Calculated properties

Si₂=N• dangling bond at the interface of nitrided SiO2 with Si0.75Ge0.25(110) pseudomorphically strained to Si, 0.3 Å into the amorphous SiO2 from interface 2, total charge 0, reaction: N-H + H′2 → N-H′ + HH′
functional: RPBE + transition-state theory with a kT/h prefactor
remark: one path at one site in one model; the same calculation in HSE06 missed its lab check
log10 of the zero-point-corrected forward rate per second (at 125 °C): -26.7
log10 of the zero-point-corrected forward rate per second (at 400 °C): -10.3
log10 of the zero-point-corrected reverse rate per second (at 125 °C): -26.5
log10 of the zero-point-corrected reverse rate per second (at 400 °C): -10.2

individual Ta adatom on Pt(111) at +1.5% (tensile) in-plane biaxial strain
functional: PBEsol
distance to the nearest Pt atom (at the easiest hop's saddle): 2.33 Å
height above the clean surface's outermost atom (at the easiest hop's saddle): 1.59 Å
Bader charge (at the easiest hop's saddle): 1.36 e
magnitude of its Hirshfeld spin moment (at the easiest hop's saddle): 0.00 μB

monoclinic ZrO2, Si_{Zr}-Si_{Zr} pair, charge -1, spin 1/2, about C1 symmetry, nucleus: Zr with 7 O at 2.08 to 2.46 Å, with the most spin
functional: HSE06
remark: this charge is never the stable one
net spin on the atom (in its Voronoi cell): 0.344 electrons
net s spin on the atom (in its PAW sphere): 0.025 electrons
net d spin on the atom (in its PAW sphere): 0.249 electrons
net f spin on the atom (in its PAW sphere): 0.001 electrons

wurtzite AlN, V_{N}-Ge_{Al} pair, charge +1, spin 1/2, about Cs symmetry, nucleus: Ge with 3 N at 1.93 Å, part of the defect and with the most spin
functional: r2SCAN on HSE06 geometries
quadrupole coupling eQVzz/h of ⁷³Ge: 37.7 MHz
net spin on the atom (in its Voronoi cell): 0.225 electrons

O vacancy complexed with NH near the m-HfO2(001)/a-SiO2 heterointerface, distance from interface 1 into the amorphous SiO2: 2.0 Å
functional: HSE06
remark: one site in one model
net spin moment (charge state +2): 0.00 μB

clean GaAs(111)B-2×2, reaction Ga(C2H5)3(g) → Ga(C2H5)2* + C2H5* (dissociative adsorption) at two atoms of one trimer (bare As and bare As), 1.66 nm² cell
functional: ωB97M-V//r2SCAN+rVV10
remark: r2SCAN+rVV10 missed its lab check on barriers; other bonds change too
reverse barrier: 0.93 eV

amorphous In-Zn oxide (In:Zn = 1:2), O atom (bonded to 4 In; 3.97 Å from the defect) at an O vacancy holding one H (charge +1; as H on metal; the missing O was bonded to 2 In and 2 Zn; nearest metals Zn at 1.9 Å, In at 2.0 Å, Zn at 2.3 Å, In at 2.4 Å and Zn at 3.3 Å)
functional: r²SCAN
remark: not checked against measurements; a learned potential made the glass; without the cell's charged background, about 0.2 eV higher per unit of positive charge; with the core hole its sign may differ
initial-state O 1s binding-energy shift (relative to its element's mean in the defect-free film): -0.33 eV
initial-state O 1s binding-energy shift (relative to the same atom without the defect): 0.03 eV

H_i near the SiO2/Si-strained Si0.5Ge0.5(001) interface, 0.6 Å inside a-SiO2 from interface 1, Si coordination number 1 (q = +1) and 1 (q = -1)
functional: HISS
remark: one site in one model; one charge is only metastable; includes a wider rearrangement of the stack; its rebonding leaves an atom further out short of a bond; the same calculation in HSE06 missed its lab check
transition level above valence band of Si0.5Ge0.5 (0/-1): 1.01 eV